Computed values

Q: What does HISS give for a V_O–2F complex near the a-Al2O3/bixbyite In2O3(001) interface (1.9 angstroms inside the Al2O3 (amorphous) from interface 1) (remark: one site in one model; shallow levels aren't counted)?
A: The stable charge across the gap of bixbyite In2O3 is 0.00 e.